bare Cu(111), C atom (bonded to 3 H and C) of intact adsorbed EtI, coverage 1.14 per nm²; r2SCAN ΔSCF on r2SCAN+rVV10 geometries (remark: its lab check passed, but had no case like this); core-level C 1s binding energy (from the Fermi level, calibrated to one measured line): 285.13 eV
amorphous SiO2 surface bearing 4.1 OH groups per nm², reaction O-H* + HfCp(NMe2)3 → O-Hf(C5H5)(NMe2)2* + HNMe2 (HfCp(NMe2)3 = (cyclopentadienyl)tris(dimethylamido)hafnium) at a full inhibitor layer of pivalic acid (bound by tBuCOOH + OH* → C5H9O2* + H2O; 2.8 per nm²), 1.45 nm² cell; HSE06-D3(BJ)//r2SCAN+rVV10 (remark: not checked against measurements; a spectator ligand has slipped on or left its metal; one patch of a glass that a learned potential made; the slab has a lower form); transition-state energy (relative to the separated reactants): 0.57 eV; activation barrier (from the adsorbed state): 1.52 eV; shift of the transition-state energy by the inhibitor (inhibited less uninhibited surface, each at its best site): 2.24 eV; reaction energy (from the separated reactants to the adsorbed products): 0.35 eV; reaction energy (from the separated reactants to the separated products): 0.00 eV
gaseous W2(O2CCF3)4 in the saturated vapor over solid W2(O2CCF3)4, molecules joined by long bonds, space group P-1, 1 formula unit per primitive cell, hypothetical packing copied from the Mo analogue; r2SCAN+rVV10//rev-vdW-DF2 (remark: the same calculation in rev-vdW-DF2 missed its lab check on differences between like compounds; melting and decomposition are ignored; a very soft mode may overstate the entropy and pressure); mole fraction (at the temperature where the vapor pressure is 1 Torr): 1
gas-phase dissociative electron attachment e⁻ + Mo(NCMe) → Mo⁻ + MeCN, NCMe: acetonitrile; r2SCAN-D4//ωB97X-D3(BJ) (remark: not checked against measurements); thermochemical threshold energy at 0 K: 0.46 eV
amorphous InGaZnO4 with a low mass density of 5.53 g cm⁻³, Zn atom (neighbours O at 1.94, 1.99 and 2.02 Å; H at 1.65 Å; nearest metal Zn at 2.92 Å; 1.65 Å from the defect) at interstitial H (charge -1; as H on metal; nearest metals Zn at 1.7 Å, Zn at 1.7 Å, Ga at 3.3 Å, Zn at 3.5 Å and In at 3.7 Å); r2SCAN ΔSCF (remark: not checked against measurements; a learned potential made the glass; usually not the lowest form at this charge; without the cell's charged background, about 0.2 eV higher per unit of positive charge); core-level Zn 2p binding-energy shift (relative to its element's mean in the defect-free film): -0.28 eV
(001)-oriented polar orthorhombic Hf0.5Zr0.5O2 (space group Pca2_1) between short-circuited (110)-oriented molybdenum electrodes, 8 cation planes thick, ordered alloy, at -2% biaxial strain, bcc Mo strained to fit the film, abrupt single-domain model, polarization counted from cubic fluorite; TASK on r2SCAN+rVV10 geometries (remark: not checked against measurements); out-of-plane electric field in the film (negative if it opposes the polarization): 0.5 MV/cm
O-site N in amorphous Ga-Zn mixed oxide ([Ga]:[Zn] = 5:1), at an O site originally bonded to Ga at 1.82 Å, Ga at 1.84 Å, Ga at 1.95 Å; DD-PBE0 (remark: a learned potential made the glass; not checked against measurements, and a related check on crystals missed; a single hole may be bound too weakly; one site in one model; may include the glass's own relaxation; includes a lasting rearrangement of the glass); transition level below conduction band (+1/0): 1.03 eV; transition level above valence band (+1/0): 3.62 eV
gas-phase reaction SiI3N(C(CH3)(NCH(CH3)2))(CH(CH3)2) → CH3CH(CH3)NC(CH3)NC(CH3)CH3 + SiHI3; transition-state theory on ωB97M(2)//PBE0-D3(BJ) with Lindemann falloff (remark: the same calculation in ωB97M-V missed its lab check on main-group rates); log10 of the rate constant in s⁻¹ (300 °C, in 100 Pa of N2): -6.5
NiSi (Pnma), (110) surface, outer planes as cut: Si/Si/Ni2/Si at depths of 0.0/0.4/0.9/1.4 Å, axes: 5.2 × 3.4 × 5.6 Å; RPBE//rev-vdW-DF2 (remark: not checked against measurements); work function: 4.48 eV; vs observed: NiSi (Pnma): work function 4.84 eV
one extra H2O molecule (intact or dissociated into two OH groups) in amorphous In-Ga-Zn-O (In:Ga:Zn = 3:1:1), mean over sites beside voids; HISS (remark: a learned potential made the glass; not checked against measurements, and a related check on crystals missed); energy as two hydroxyls less that as the whole molecule: -0.61 eV
corundum (Al2O3), Ge_Al–V_Al complex, charge +1, spin 3/2, about C3 symmetry, nucleus: O with 4 Al at 1.86 to 2.04 Å, 2.28 Å from the atom with the most spin, mean of 3 alike; DD-PBE0 on HSE06 geometries (remark: a state with opposed spins is lower; the ground state is unsure); isotropic ¹⁷O hyperfine coupling a: -12.3 MHz; axial ¹⁷O hyperfine coupling b (A∥ = a + 2b): -7.96 MHz; quadrupole coupling eQVzz/h of ¹⁷O: 3.29 MHz; net spin on the atom (in its Voronoi cell): 0.135 electrons
the gas-phase dissociative electron attachment e⁻ + AlF(NH2)2 → AlF(NH2)⁻ + NH2; CCSD(T)//ωB97X-D3(BJ) (remark: not checked against measurements); thermochemical threshold energy at 0 K: 3.13 eV
dissociative electron ionisation of an isolated MoO2F2 molecule giving neutral MoO2F, F⁺ and 2 outgoing electrons; PBE0-D3(BJ)//ωB97X-D3(BJ) (remark: not checked against measurements); thermochemical threshold energy at 0 K: 22.97 eV
splitting of chemisorbed CHNH into adsorbed HCN and a hydrogen adatom on Si-terminated CoSi2(111); r2SCAN+rVV10//rev-vdW-DF2 (remark: not checked against measurements); reaction energy (each species adsorbed separately): 0.23 eV
CaAg2Ge2 (I4/mmm), r2SCAN structure; HSE06; ballistic conductance per area (across the (001) plane): 0.552 ×10¹⁵ S/m²; ballistic conductance per area (across the (100) plane): 0.421 ×10¹⁵ S/m²; ballistic conductance per area (across the (110) plane): 0.442 ×10¹⁵ S/m²; ballistic conductance per area (across the (101) plane): 0.450 ×10¹⁵ S/m²; ballistic conductance per area (across the (111) plane): 0.446 ×10¹⁵ S/m²
pair of neutral Ca and Bi atoms in vacuum, lowest electronic state found; scalar-relativistic r2SCAN; highest occupied orbital energy (0.3 Å apart): -4.06 eV; highest occupied orbital energy (0.35 Å apart): -4.32 eV; highest occupied orbital energy (0.4 Å apart): -2.82 eV; highest occupied orbital energy (0.45 Å apart): -2.78 eV; highest occupied orbital energy (0.5 Å apart): -2.81 eV; highest occupied orbital energy (0.6 Å apart): -3.05 eV